Ta2Nb2CN [P3m1] by SOGGA => D(E) averaged from about 0.2 eV below to about 0.2 eV above E_F 0.373 states/eV per atom
Fe3CoMn2 [P4/mmm], at 10 GPa by PBEsol+SOC (remark: doubtful: the average over energy may be far from the value at the Fermi level itself, and can even change the other way) => D(E) averaged from about 0.2 eV below to about 0.2 eV above E_F 1.276 states/eV per atom
Cu5In [C2/m], -3% isotropic strain within the (001) plane by r2SCAN => D(E) averaged from about 0.2 eV below to about 0.2 eV above E_F 0.292 states/eV per atom, ⟨σ_∥⟩ (tension positive) -8.786 GPa
La3AlO [Pm-3m] by AM05 (remark: doubtful) => D(E) averaged from about 0.2 eV below to about 0.2 eV above E_F 0.612 states/eV per atom